Relaxed structures from a DFT study of the aqueous equilibrium [Ce(HSO4)(H2O)7]³⁺ ⇌ [Ce(SO4)(H2O)7]²⁺ + H⁺; ligand, in any protonation state: sulfate

They can include metastable forms and fragments. Learned potentials proposed many of the starting structures.

A dissolved species (1 Ce, 17 H, 12 O and 1 S atoms, charge +3, singlet), relaxed in B3LYP-D4 in a continuum of water:
31
pbc="F F F"
Ce -0.055 0.238 0.346
O 0.648 0.472 -1.852
S 0.623 -0.149 -3.222
O -0.741 -0.537 -3.54
O 1.494 -1.453 -3.068
O 1.296 0.66 -4.196
O 2.361 0.604 0.275
O 0.938 -1.975 -0.509
O 0.974 -0.912 2.284
O 0.531 1.863 2.092
O -1.923 0.03 -1.161
O -1.99 1.016 1.624
O -0.335 2.551 -0.4
O -1.427 -1.687 1.058
H 1.001 -1.883 2.266
H -0.719 3.189 0.224
H -1.753 -0.244 -2.093
H 2.902 0.189 0.967
H 0.342 -2.712 -0.289
H -2.196 1.966 1.586
H 0.192 1.686 2.986
H -1.427 -1.909 2.005
H 1.779 -2.169 -0.057
H 0.655 -0.661 3.167
H 1.476 2.07 2.194
H -0.797 2.673 -1.247
H -2.828 0.55 1.462
H 1.319 -1.865 -2.172
H -2.814 -0.265 -0.913
H -2.343 -1.795 0.753
H 2.818 0.46 -0.57

A dissolved species (1 Ce, 15 H, 11 O and 1 S atoms, charge +3, singlet), relaxed in B3LYP-D4 in a continuum of water:
28
pbc="F F F"
Ce 0.201 0.078 -0.457
O -1.817 -0.737 0.144
S -2.876 -0.734 1.229
O -3.939 -1.645 0.935
O -2.131 -1.33 2.481
O -3.237 0.642 1.511
O 0.735 -2.178 0.232
O -0.511 -1.028 -2.47
O 1.869 1.667 0.274
O -1.134 1.943 0.284
O 2.279 -0.515 -1.554
O 0.285 1.702 -2.237
O 0.218 -0.014 2.092
H 1.098 1.734 -2.772
H -1.948 1.753 0.805
H -0.619 -1.994 -2.423
H 3.104 -0.396 -1.05
H 0.225 -2.585 0.954
H 0.251 0.868 2.504
H 2.503 2.015 -0.377
H 2.331 -1.391 -1.975
H 0.044 2.622 -2.034
H 1.67 -2.4 0.385
H -0.675 2.687 0.71
H -0.037 -0.839 -3.299
H 0.986 -0.503 2.44
H -1.248 -0.878 2.593
H 2.374 1.455 1.078

A dissolved species (1 Ce, 17 H, 12 O and 1 S atoms, charge +3, singlet), relaxed in B3LYP-D4 in a continuum of water:
31
pbc="F F F"
Ce -0.113 -0.257 0.266
O 0.421 -0.411 -1.978
S 1.2 0.227 -3.097
O 2.551 0.502 -2.637
O 0.462 1.598 -3.338
O 1.084 -0.505 -4.324
O 2.285 -0.327 -0.054
O 0.349 -2.591 -0.192
O 0.891 -1.053 2.342
O 0.901 1.653 1.486
O -2.153 -0.523 -1.047
O -1.826 0.982 1.537
O -0.503 2.009 -0.887
O -1.692 -1.782 1.412
H 0.722 -1.969 2.619
H -0.124 2.713 -0.329
H -2.958 -0.096 -0.708
H 2.925 -0.172 0.659
H 0.122 -3.239 0.496
H -1.77 1.951 1.59
H 0.503 1.903 2.337
H -1.715 -1.74 2.383
H 1.24 -2.812 -0.511
H 0.784 -0.496 3.132
H 1.863 1.666 1.623
H -1.452 2.212 -0.971
H -2.062 0.666 2.425
H 0.124 1.961 -2.466
H -2.1 -0.308 -1.993
H -2.619 -1.783 1.118
H 2.661 0.021 -0.895

A dissolved species (1 Ce, 17 H, 12 O and 1 S atoms, charge +3, singlet), relaxed in B3LYP-D4 in a continuum of water:
31
pbc="F F F"
Ce -0.074 0.247 0.303
O 0.674 0.475 -1.878
S 0.691 -0.162 -3.242
O -0.66 -0.568 -3.593
O 1.57 -1.455 -3.05
O 1.383 0.643 -4.206
O 2.319 0.718 0.295
O 1.002 -1.941 -0.492
O 0.901 -0.884 2.273
O 0.482 1.879 2.066
O -1.909 0.065 -1.258
O -2.115 0.919 1.465
O -0.451 2.549 -0.411
O -1.408 -1.763 0.883
H 0.936 -1.855 2.28
H -0.788 3.167 0.26
H -1.726 -0.244 -2.175
H 2.862 0.301 0.986
H 0.416 -2.682 -0.251
H -2.2 1.845 1.748
H 0.034 1.76 2.921
H -1.412 -2.04 1.815
H 1.847 -2.107 -0.036
H 0.571 -0.612 3.146
H 1.424 2.007 2.266
H -1.009 2.66 -1.2
H -2.396 0.37 2.217
H 1.386 -1.855 -2.15
H -2.811 -0.198 -1.016
H -2.328 -1.832 0.578
H 2.791 0.596 -0.546

A dissolved species (1 Ce, 15 H, 11 O and 1 S atoms, charge +3, singlet), relaxed in B3LYP-D4 in a continuum of water:
28
pbc="F F F"
Ce 0.401 0.143 -0.22
O -0.29 -1.893 0.449
S -1.514 -2.739 0.741
O -2.199 -1.999 1.951
O -1.156 -4.036 1.225
O -2.399 -2.68 -0.405
O -0.542 2.228 -1.033
O 2.129 1.854 -0.05
O -1.332 -0.543 -1.752
O 0.953 0.223 2.128
O 2.497 -1.052 -0.19
O 1.301 0.194 -2.453
O -1.755 0.533 1.044
H 3.236 -0.73 -0.735
H 2.892 1.638 0.515
H 0.015 2.784 -1.604
H 0.359 -0.236 2.748
H -1.902 -1.299 -1.48
H -2.476 0.891 0.496
H 0.687 0.174 -3.206
H -2.245 -1.021 1.763
H -1.639 1.157 1.783
H 1.164 1.086 2.524
H -1.913 0.157 -2.095
H 1.981 0.861 -2.657
H -0.955 2.82 -0.381
H 1.838 2.746 0.206
H 2.863 -1.262 0.686

A dissolved species (1 Ce, 15 H, 11 O and 1 S atoms, charge +3, singlet), relaxed in B3LYP-D4 in a continuum of water:
28
pbc="F F F"
Ce 0.4 0.144 -0.222
O -0.284 -1.896 0.43
S -1.505 -2.753 0.705
O -2.208 -2.023 1.909
O -1.142 -4.049 1.188
O -2.377 -2.696 -0.451
O -0.543 2.228 -1.041
O 2.114 1.876 -0.004
O -1.315 -0.541 -1.772
O 0.93 0.22 2.132
O 2.509 -1.032 -0.163
O 1.347 0.2 -2.434
O -1.772 0.516 1.023
H 3.252 -0.701 -0.697
H 2.867 1.657 0.572
H 0.039 2.817 -1.551
H 0.328 -0.241 2.743
H -1.896 0.155 -2.124
H -2.489 0.872 0.468
H 0.744 0.188 -3.197
H -2.258 -1.044 1.726
H -1.67 1.138 1.767
H 1.128 1.085 2.531
H -1.883 -1.304 -1.514
H 2.028 0.87 -2.619
H -1.011 2.788 -0.397
H 1.804 2.757 0.269
H 2.865 -1.23 0.721

A dissolved species (1 Ce, 15 H, 11 O and 1 S atoms, charge +3, singlet), relaxed in B3LYP-D4 in a continuum of water:
28
pbc="F F F"
Ce 0.23 -0.387 -0.109
O -0.199 1.644 -0.986
S -1.118 2.849 -0.93
O -0.88 3.437 0.509
O -2.488 2.383 -1.025
O -0.71 3.869 -1.846
O 1.994 0.088 -1.707
O -0.734 -1.933 1.464
O 2.075 0.491 1.172
O -2.144 -0.292 -0.488
O -0.218 -1.74 -2.047
O 1.762 -2.264 0.092
O -0.702 1.065 1.776
H -0.885 2.694 1.178
H 2.528 -0.662 -2.021
H 1.761 0.615 -2.49
H -0.132 -2.473 2.005
H -1.453 -1.636 2.05
H 2.121 0.277 2.121
H 2.97 0.362 0.812
H -2.537 0.589 -0.691
H -2.752 -0.753 0.115
H -0.997 -2.322 -2.007
H 0.507 -2.261 -2.435
H 1.414 -3.156 -0.084
H 2.279 -2.324 0.915
H -1.565 0.739 2.091
H -0.129 1.101 2.563

A dissolved species (1 Ce, 15 H, 11 O and 1 S atoms, charge +3, singlet), relaxed in B3LYP-D4 in a continuum of water:
28
pbc="F F F"
Ce 0.173 -0.304 -0.275
O 0.161 0.056 1.947
S -0.013 1.112 3.021
O -1.483 1.632 2.798
O 0.912 2.195 2.753
O 0.006 0.542 4.333
O 0.734 -2.439 0.702
O 2.368 -0.775 -1.15
O 1.533 1.638 0.124
O 0.118 0.866 -2.392
O -2.042 -1.153 0.25
O -1.458 1.61 0.063
O -0.281 -2.016 -1.965
H -1.64 1.806 1.828
H 1.19 -3.097 0.148
H 1.194 -2.426 1.559
H 2.895 -0.039 -1.506
H 2.453 -1.514 -1.778
H 1.529 2.344 -0.544
H 1.485 2.063 1.011
H -0.75 1.139 -2.738
H 0.61 0.481 -3.138
H -2.052 -2.034 0.664
H -2.682 -1.188 -0.483
H -1.161 2.446 -0.34
H -2.346 1.437 -0.298
H -0.946 -2.689 -1.738
H -0.508 -1.694 -2.855

A dissolved species with 12 outer waters (1 Ce, 39 H, 23 O and 1 S atoms, charge +3, singlet), relaxed in B3LYP-D4 in a continuum of water:
64
pbc="F F F"
Ce -0.993 -0.77 -0.319
O -3.163 -1.736 -0.176
S -4.323 -1.768 0.766
O -5.325 -2.724 0.378
O -3.727 -2.309 2.124
O -4.798 -0.409 0.994
O -0.686 -2.998 0.622
O -1.25 -2.057 -2.273
O 0.385 0.865 0.905
O -2.661 0.965 -0.023
O 1.216 -1.354 -0.802
O -0.53 0.848 -1.949
O -1.543 -0.854 2.129
H 0.401 0.988 -2.278
H -3.507 0.686 0.395
H -0.977 -3 -2.131
H 1.898 -1.42 -0.074
H -0.057 -2.988 1.38
H -1.763 0.022 2.581
H 1.21 1.252 0.488
H 1.669 -1.35 -1.691
H -0.908 1.775 -1.841
H -0.393 -3.659 -0.05
H -2.361 1.788 0.427
H -0.82 -1.765 -3.139
H -0.746 -1.237 2.578
H -2.866 -1.813 2.311
H 0.647 0.559 1.789
O 4.581 0.637 1.123
H 4.89 1.017 1.961
H 5.387 0.476 0.605
O 2.915 -1.545 1.224
H 3.477 -2.334 1.176
H 3.538 -0.778 1.254
O -1.4 3.326 -1.635
H -1.377 3.413 -0.655
H -0.733 3.949 -1.963
O -0.052 -1.45 -4.521
H 0.871 -1.344 -4.189
H -0.297 -0.583 -4.88
O 0.736 -2.153 2.79
H 1.579 -1.861 2.367
H 0.979 -2.591 3.619
O -1.076 5.512 2.277
H -0.583 6.146 1.732
H -0.615 5.513 3.131
O 1.982 1.443 -2.695
H 2.082 2.206 -3.284
H 2.312 1.723 -1.804
O 2.326 -1.147 -3.208
H 3.205 -1.495 -3.423
H 2.41 -0.162 -3.144
O -2.249 1.4 3.274
H -1.762 1.607 4.086
H -1.993 2.098 2.63
O 2.561 1.985 -0.116
H 3.349 1.564 0.31
H 2.601 2.925 0.12
O -1.373 3.061 1.167
H -0.534 2.559 1.19
H -1.212 3.951 1.572
O -0.301 -4.524 -1.586
H -0.831 -5.333 -1.675
H 0.572 -4.743 -1.95

A dissolved species with 12 outer waters (1 Ce, 39 H, 23 O and 1 S atoms, charge +3, singlet), relaxed in B3LYP-D4 in a continuum of water:
64
pbc="F F F"
Ce -1.399 -0.031 -0.511
O -3.725 0.026 -0.702
S -4.935 0.398 0.103
O -6.145 -0.147 -0.448
O -4.735 -0.339 1.486
O -4.929 1.832 0.341
O -2.276 -2.278 0.149
O -1.635 -1.265 -2.574
O 0.339 1.203 0.466
O -2.182 2.278 -0.077
O 0.437 -1.497 -0.098
O -0.577 1.231 -2.304
O -2.112 0.004 1.841
H 0.274 0.875 -2.693
H -3.158 2.367 -0.075
H -1.656 -2.261 -2.501
H 1.371 -1.17 0.019
H -1.968 -2.612 1.005
H -1.967 0.909 2.255
H 1.066 1.574 -0.122
H 0.521 -2.38 -0.547
H -0.41 2.207 -2.134
H -2.087 -2.987 -0.515
H -1.916 2.542 0.839
H -1.06 -1.04 -3.323
H -1.54 -0.652 2.325
H -3.779 -0.257 1.789
H 0.762 0.922 1.325
O 2.262 2.186 -1.054
H 2.283 1.585 -1.833
H 3.075 2.005 -0.532
O -1.786 2.502 2.607
H -2.516 2.9 3.106
H -0.953 2.689 3.123
O 3.064 -1.02 0.149
H 3.517 -0.166 0.349
H 3.415 -1.658 0.788
O -0.223 -1.693 2.711
H -0.273 -2.52 3.213
H 0.069 -1.928 1.806
O 4.301 1.394 0.637
H 4.229 1.761 1.533
H 5.242 1.457 0.41
O 1.81 0.452 -3.183
H 2.058 0.667 -4.095
H 2.174 -0.451 -3
O 1.424 0.482 2.808
H 2.359 0.232 2.742
H 0.929 -0.355 2.972
O 0.503 2.791 3.972
H 1.057 3.532 3.68
H 0.945 1.982 3.622
O -1.596 -3.826 -1.963
H -0.626 -4 -1.89
H -2.002 -4.582 -2.414
O 1.041 -3.756 -1.452
H 1.496 -4.437 -0.934
H 1.749 -3.255 -1.929
O 0.136 3.754 -1.876
H -0.369 4.139 -1.142
H 0.988 3.471 -1.48
O 2.852 -1.953 -2.412
H 3.681 -2.199 -2.849
H 3.102 -1.633 -1.51

A dissolved species with 12 outer waters (1 Ce, 41 H, 24 O and 1 S atoms, charge +3, singlet), relaxed in B3LYP-D4 in a continuum of water:
67
pbc="F F F"
Ce 0.907 0.968 -0.533
O 2.482 2.317 -1.619
S 3.421 3.436 -1.277
O 4.36 3.004 -0.259
O 2.48 4.535 -0.644
O 4.012 4.016 -2.456
O 3.214 0.257 0.082
O 0.912 -1.102 -1.613
O 0.747 -0.644 1.217
O 1.467 2.087 1.519
O 0.045 1.293 -2.718
O -1.45 0.66 -0.27
O 0.124 3.352 -0.463
O -1.59 -2.024 -1.111
H 0.764 -1.627 1.165
H -0.354 3.561 0.385
H -0.471 2.12 -2.875
H 3.26 0.1 1.056
H 0.007 -1.516 -1.512
H -1.83 0.864 0.633
H 0.748 2.599 1.962
H -1.416 -2.963 -0.863
H 1.595 -1.779 -1.301
H 0.322 -0.409 2.085
H 1.982 1.562 2.18
H -0.459 3.59 -1.231
H -1.645 -0.284 -0.466
H 1.538 4.181 -0.526
H -0.309 0.575 -3.328
H -2.134 -2.055 -1.933
H 3.858 0.973 -0.077
O 3.116 0.403 2.849
H 3.886 0.732 3.34
H 2.732 -0.294 3.403
O 2.621 -2.883 -0.739
H 2.107 -3.136 0.062
H 3.398 -2.408 -0.403
O 0.795 -3.407 1.3
H 1.227 -4.006 1.928
H 0.188 -3.959 0.747
O -0.83 -0.504 -4.424
H -0.133 -1.157 -4.591
H -1.605 -1.029 -4.116
O -0.608 -0.251 3.49
H -0.935 -1.194 3.508
H -0.212 -0.066 4.355
O -3.325 -1.909 1.206
H -2.816 -1.941 0.37
H -3.423 -0.961 1.391
O -2.33 1.307 2.153
H -3.259 1.223 2.417
H -1.8 0.736 2.768
O -3.001 -1.946 -3.467
H -3.85 -1.474 -3.457
H -3.183 -2.787 -3.916
O -1.256 3.694 -2.743
H -2.227 3.714 -2.739
H -0.981 4.408 -3.341
O -0.991 -4.61 -0.352
H -1.707 -5.126 0.053
H -0.633 -5.176 -1.054
O -1.459 -2.745 3.074
H -0.7 -3.012 2.519
H -2.161 -2.501 2.423
O -0.769 3.507 2.03
H -0.987 4.28 2.57
H -1.477 2.831 2.175

A dissolved species with 12 outer waters (1 Ce, 41 H, 24 O and 1 S atoms, charge +3, singlet), relaxed in B3LYP-D4 in a continuum of water:
67
pbc="F F F"
Ce 0.818 -0.069 -0.577
O 1.717 -0.314 -2.786
S 2.444 0.47 -3.824
O 3.623 1.094 -3.233
O 1.443 1.619 -4.235
O 2.682 -0.285 -5.026
O 3.309 0.191 -0.665
O 1.544 -2.383 -0.914
O 1.694 -0.683 1.56
O 1.465 1.97 0.608
O -0.916 -0.638 -2.099
O -1.184 1.013 0.318
O 0.318 2.037 -1.91
O -0.698 -1.698 0.554
H 1.687 -1.654 1.741
H 0.658 2.784 -1.389
H -1.874 -0.445 -1.904
H 3.72 0.656 0.103
H 1.523 -2.894 -0.068
H -1.227 1.981 0.362
H 0.87 2.362 1.302
H -1.084 -1.325 1.389
H 2.489 -2.449 -1.24
H 1.358 -0.214 2.376
H 2.368 1.961 1.004
H -0.67 2.218 -2.073
H -1.498 0.665 1.185
H 0.979 1.948 -3.4
H -0.83 -1.56 -2.471
H -1.454 -1.935 -0.006
H 3.603 0.658 -1.48
O -1.703 -0.287 2.644
H -2.384 -0.761 3.186
H -0.923 -0.111 3.219
O -3.432 0.126 -1.696
H -3.792 0.049 -0.8
H -4.131 -0.213 -2.314
O -0.297 -3.101 -2.903
H -0.899 -3.816 -2.644
H 0.397 -3.081 -2.209
O -2.194 2.47 -2.426
H -2.565 3.235 -1.959
H -2.722 1.692 -2.124
O -5.248 -0.759 -3.505
H -5.625 -1.632 -3.314
H -6.017 -0.175 -3.597
O 1.681 -3.411 1.622
H 2.47 -3.913 1.883
H 0.929 -3.879 2.019
O 0.688 0.567 3.68
H 0.563 1.523 3.463
H 1.117 0.528 4.548
O -3.573 -1.568 4.136
H -4.429 -1.111 4.149
H -3.779 -2.465 3.83
O 0.041 2.999 2.642
H 0.295 3.876 2.968
H -0.946 2.934 2.737
O 4.033 1.661 1.498
H 4.18 1.22 2.35
H 4.709 2.354 1.438
O -2.592 2.466 3.011
H -3.195 2.71 2.291
H -2.475 1.498 2.922
O 4.107 -2.333 -1.634
H 4.159 -1.457 -1.201
H 4.677 -2.916 -1.11
